Computed values

Calculations on Y2CoRu3P4 (C222, #21) with r2SCAN yield an electronic density of states near the Fermi level (within about 0.4 eV) of 0.470 states/eV per atom, a max. Γ phonon freq. (computed cell) of 420.2 cm-1 and a ΔE_mix vs. I4/mmm YCo2P2 and I4/mmm YRu2P2 of 39.50 meV/atom.